Simulation summary

Cs₂GeP₂ [Ibam] / DD-r²SCANH+SOC / calculated smallest direct gap 2.901 eV
Zn₇HgS₄Se₄ [P3m1] / r²SCAN+SOC / calculated smallest direct gap 0.670 eV
Mg₂SrH₆ [P3̄1m] / hybrid DFT (HSE06) / calculated smallest direct gap 4.027 eV
rutile SnO2 [P42/mnm], +1.2% shear strain between [001] and [110] / LDA (VWN) / calculated smallest direct gap 1.031 eV [observed: SnO2 (P42/mnm): band gap = 3.6 eV (n-type)]
ordered Mg₀.₂₅Hg₀.₇₅S [P3m1] / DFT (LDA) (remark: doubtful: the gap is so narrow that the bands may be crossed or inverted) / calculated smallest direct gap 0.018 eV
Ga₂InSb₃ [Pmm2] / HISS / calculated smallest direct gap 0.729 eV
PtKRbC₂ [P3m1] / hybrid DFT (HSE06) / calculated smallest direct gap 1.780 eV
AlPtTiLi [F4̄3m] / DFT (r2SCAN) / calculated smallest direct gap 1.677 eV